Calculated properties

V2Ir3Pt (Cmmm, #65) by r2SCAN => bulk modulus 305 GPa
NiIr4ZnGa2 (P4/mmm, #123) by r2SCAN => bulk modulus 253 GPa
Pt6InGe (P4/mmm, #123) by r2SCAN => bulk modulus 225 GPa
Y3Mg3RhCuZn (P-6, #174) by r2SCAN => bulk modulus 64 GPa
TaCoRuRh (Pmmm) by r2SCAN => bulk modulus 251 GPa
Mo3Si4 (I4/mmm, #139) by r2SCAN => bulk modulus 227 GPa
V5Ni4Pd (P4/mmm, #123) by r2SCAN => bulk modulus 198 GPa
Ca3Ni8In (R3m, #160) by r2SCAN => bulk modulus 113 GPa
La4IrPd2 (C2/m, #12) by r2SCAN => bulk modulus 54 GPa
Sr2ZnRhO6 (I4/m) by r2SCAN => bulk modulus 146 GPa
Ca3Gd4O9 (R3) by r2SCAN => bulk modulus 118 GPa
LaNiZr2N4 (Cmcm, #63) by r2SCAN => bulk modulus 205 GPa